Simulation summary

When an O atom (bonded to 3 In and 1 Ga; 3.98 Å from the defect) at an O vacancy (charge +2; the missing O was bonded to 1 In, 1 Ga and 1 Zn; nearest metals Ga at 1.9 Å, Zn at 2.0 Å, In at 2.6 Å, Ga at 3.3 Å and Ga at 3.3 Å) in a-InGaZnO (In:Ga:Zn = 2:1:2) is calculated with LAK on r2SCAN geometries (remark: such values missed their lab check; a learned potential made the glass; includes a lasting rearrangement of the glass), the ¹⁷O C_Q is -2.50 MHz.

When an oxygen vacancy close to the Si(001)–SiO₂ interface in structural model 3 (0.9 Å into the Si from interface 1, total charge +1, reaction: Si-H-Si → Si-Si + H on a nearby anion) is calculated with DFT-r2SCAN (remark: one path at one site in one model; only H's modes are counted; not checked against measurements), the ΔZPE of the forward barrier for H is -0.052 eV, the ZPE(TS) − ZPE(initial state), D isotope is -0.037 eV, the zero-point correction to the reverse barrier with hydrogen is -0.188 eV, the ΔZPE of the reverse barrier with deuterium is -0.133 eV, the ΔZPE of reaction for H is 0.136 eV and the difference in zero-point energy between products and reactants, with deuterium is 0.096 eV.